{"formula": "V2Sb", "sg": "I4/mmm", "xc": "PET-OMat-S (machine-learned potential)", "frequency of the lowest Γ-point optical mode (negative values denote imaginary frequencies) [cm⁻¹]": 158.6}